Calculated properties

Task: estimate the HSE12s result for a freestanding sheet of In₅Ga₃Te₄Se₄ (Cm) (1-layer).
Answer: theoretical bandgap 1.56 eV

Task: estimate the DFT-r2SCAN result for Co₅Ag₃ (P2/m).
Answer: D(E) averaged from about 0.4 eV below to about 0.4 eV above E_F 0.737 states/eV per atom, spin polarization near the Fermi level -65.75 % and maximum local spin moment 1.950 μB

Task: estimate the DFT-HSE06 result for the (112̄0) surface plane of Hf₄ZnInC₂ (P6̄m2) (4.9 Å thick).
Answer: work function 3.42 eV

Task: estimate the DFT-PBEsol result for a neutral Ba self-interstitial (Baᵢ) in Ba₂SrB₂O₆ (C2/m) (supercell size: 33 atoms) (remark: doubtful).
Answer: theoretical maximum bandgap in the neighbourhood of the Fermi energy 2.008 eV

Q: What does DFT-r2SCAN give for neutral antisite Pd on the Pt sublattice (Pd_{Pt}) (7-fold site) in SrCa₂Pt₈Pd (C2/m) (supercell size: 36 atoms)?
A: The mean outward NN displacement Δr around the defect is 0.008 angstrom and the max. displacement of host atoms is 0.026 angstrom.

Task: estimate the DFT-HSE06 result for neutral antisite Mg on the Sb sublattice (Mg_{Sb}) in BaMg₂Sb₂ (C2/c) (40-atom cell, chemical potentials of the pure elements) (remark: doubtful: it includes the strain energy of another functional's geometry).
Answer: formation energy E_f 3.46 eV

Task: estimate the DFT-HSE06 result for the (110) surface of Ir4CuAl5 (P4/mmm) (8.4 Å film).
Answer: work function 5.09 eV

Task: estimate the mBEEF result for the (110) surface of Pt3S4Te2 (C2/m) (11.3 Å film) (remark: doubtful: it includes the strain energy of another functional's geometry).
Answer: surface energy σ 1.04 J m-2